Task: estimate the PBEsol+DMFT result for CrNi2Al in P42/mmc.
Answer: long-time d-shell moment in the paramagnet (maximum over sites) 3.764 μ_B and largest instantaneous d-shell magnetic moment 3.954 μ_B

Task: estimate the DFT-r2SCAN result for Ta2W3Sn in Cmmm.
Answer: a-axis lattice constant 4.501 Å, length of lattice vector b 13.61 Å, c-axis lattice parameter 3.373 Å, density 16.59 g cm⁻³ and mean nearest-neighbour (NN) spacing 2.803 Å